With SevenNet-0 (machine-learned potential), we obtain for ordered PtSb0.5As0.5 (P-6m2) (ε_biax = -2% in the (0001) plane) a strain energy of 7.722 meV per atom and a mean in-plane stress σ_∥ (positive = tensile) of -2.921 GPa.

Calculations on GaAlAsSb (R3m) (+6.75% shear strain between [0001] and [1-100]) with PBEsol yield a ⟨d_NN⟩ of 2.511 Å, a d_min(Sb–first shell) of 2.601 Å and a longest Sb bond length in the first coordination shell of 2.647 Å.

Calculations on cupric iodide (P4_2/nmc) with r2SCAN+D3(BJ) yield a density of states within about 0.2 eV of the Fermi energy of 0.986 states/eV per atom, an arithmetic mean of the Voigt and Reuss shear moduli of 7.28 GPa, an isotropic Young's modulus in the Voigt–Reuss–Hill (VRH) scheme of 19.49 GPa, an elastic tensor component C11 of 37.85 GPa, an elastic tensor component C12 of 15.13 GPa and an elastic tensor component C13 of 15.85 GPa.

With MACE-MPA-0 (machine-learned potential), we obtain for HfWO5 (Pmn2_1) a lowest zone-centre optic mode frequency (negative when imaginary) of 35.21 1/cm.